According to rev-vdW-DF2, a single Ti adatom on clean Si(100)-p(2×2) with buckled dimers (unreacted with the surface) (remark: the same calculation in r2SCAN+rVV10 missed its lab check) has an energy gain on adsorption of an isolated atom, E(slab) + E(free atom) − E(adatom/slab) of 5.41 eV.